First-principles data

At the transition-state theory on r²SCAN+rVV10 level, one He atom in amorphous InGaZnO4 (at one cell's bottleneck, in a ring of 2 Ga, 2 Zn and 4 O atoms, centred 1.26 Å from the nearest atom of the undisturbed glass, closest contact He to O 2.07 Å) (remark: not checked against measurements; a learned potential made the glass; bonds of the glass change; the energy may include a settling of the glass; uncertain by an order of magnitude or more; a real film may be far more permeable) shows a base-10 logarithm of the gas permeability of that cell in mol/(m·s·Pa) at 25 °C in the dilute limit of -43.6, a base-10 logarithm of the gas permeability of that cell in mol/(m·s·Pa) at 200 °C in the dilute limit of -32.4 and a base-10 logarithm of the gas permeability of that cell in mol/(m·s·Pa) at 400 °C in the dilute limit of -26.8.

According to r2SCAN meta-GGA, Ni_i in amorphous SiO2 (in the 0 charge state, mean over the most stable site of each cell) (remark: this method missed its lab check; a learned potential made the glass) has a nearest-neighbor distance of Ni of 1.79 Å.

According to optB88-vdW//r²SCAN+rVV10, the reaction AlHMe2 → AlHMe* + Me* (AlHMe2 = hydridodimethylaluminium) on clean Cu(111) (0.88 nm² periodic slab model) (remark: r2SCAN+rVV10 missed its lab check on barriers) has a reaction barrier from the adsorbed state of 0.63 eV and an apparent activation energy relative to the separated reactants of -0.74 eV.

According to HISS, a Si dangling bond (backed by three O) with added F near the interface of SiO2 on Si(001) (model 4) (3.8 Å into the amorphous SiO2 from interface 1) (remark: one site in one model; the site was built around H, so may be tight; a lower structure may be missing; not checked against measurements) has a passivation energy relative to F2 molecules (negative if exothermic) with the Fermi level at Si midgap of -5.69 eV and a passivation energy with HF, releasing 1/2 H2 (negative if exothermic, Fermi level at Si midgap) of -2.65 eV.

At the LAK on r²SCAN geometries level, an O atom (bonded to 2 In, 1 Ga and 1 Zn at 1.94 to 2.24 Å) (the highest in coupling of 3 such) in amorphous phase of In-Ga-Zn-O with 2:2:1 cation stoichiometry (quenched sample no. 1, free of defects) (remark: such values missed their lab check; a learned potential made the glass) shows a ¹⁷O quadrupole coupling constant (C_Q) of 2.64 MHz.

According to HSE06 ΔSCF, an Al atom (bonded to 4 N at 1.89 to 1.92 Å; 5.9 Å into the Al0.25Ga0.75N from the interface at the metal face (0001) of Al0.25Ga0.75N) in a stack of SiO2 on the polar planes of Al0.25Ga0.75N (remark: atoms' shifts narrowly missed their lab check; one small model of the interface; the frozen core made Al's shifts 12% off in test molecules) has a ΔE_B(Al 2p) referenced to the average line position inside the Al0.25Ga0.75N of 0.02 eV.

At the r²SCAN+rVV10 level, Co on W's site beside an adatom of H in free-standing monolayer 2H-WS2 (remark: not checked against measurements) shows a formation energy when neutral (from hcp Co, H2 gas and bcc W) of 3.57 eV.

At the RPBE//r²SCAN+rVV10 level, the removal of one surface atom as Mo(g) on molybdenum (100) surface, bare before adsorption, with 7.6 × 10¹⁴ N atoms/cm² adsorbed (in-plane supercell area: 0.79 nm2) (remark: not checked against measurements; an upper bound; r2SCAN+rVV10's magnetism here may be an artefact) shows an energy required for removal at the least strongly held site found, any ligands being taken from the surface of 5.70 eV.